| formula | space group | case | method | remark | result | experiment |
|---|---|---|---|---|---|---|
| Li2O(111) slab | Fm-3m | 8.0 Å thick layer | GGA-PBE | - | surface energy 0.53 J/m2 | - |
| Ir(110) slab | - | 8.1 Å thick layer | optB88-vdW | doubtful: it includes the strain energy of another functional's geometry | surface energy 3.15 J/m2 | - |
| CdO | - | film with its surfaces parallel to the (110) planes, thickness t ≈ 9 Å | GGA-PBEsol | - | electron affinity 5.25 eV | - |
| TiSiO4 | P321 | - | GGA-PBE | - | mean electronic relative permittivity 2.743; long-wavelength refractive index (mean over directions) 1.656; birefringence (extraordinary less ordinary index) -0.004 | - |
| GeBiSbTe4 | - | freestanding sheet | HSE06 | doubtful | ionization energy 5.36 eV | - |
| Sc4AlN5(100) slab | C2/m | 18.2 Å thick layer | GGA-PBE | - | mean distance to the nearest neighbour 2.117 Å; distance between the film's outermost nuclei 16.83 Å; shortest distance between two atoms 1.879 Å | - |
| InS | - | I substitutional on S (I_{S}) in a sheet, 1 of 18 replaced | GGA-PBE | doubtful: it includes the strain energy of another functional's geometry | substitution energy 1.21 eV | - |
| Ge3Si3N8 | P-6 | neutral N vacancy (V_{N}) (next to 3 Si), 28 atoms/cell | r2SCAN+rVV10 | doubtful | net spin moment of the cell 1 μB | - |
| α-cristobalite SiO2 | P41212 | (001) surface, 7.1 Å film | GGA-PBE | - | theoretical band gap 3.54 eV | bulk SiO2 (phase not stated): band gap 9.0 eV (300 K) |
| ZrSe2 | P-3m1 | P substituting for Se, under +0.75% of biaxial strain in the (0001) plane, 1 in 18 | GGA-PBE | doubtful: it includes the strain energy of another functional's geometry | substitution energy 1.71 eV | - |
| Pt3S2Se4 | P-3m1 | - | rev-vdW-DF2 | - | density of states within about 0.4 eV of the Fermi level 0.223 states/eV per atom | - |
| TiVO4 | I-4m2 | - | MS2 | - | density of states within about 0.4 eV of the Fermi level 0.427 states/eV per atom; spin polarisation near the Fermi level 99.60 %; largest spin moment on one atom 1.058 μB | - |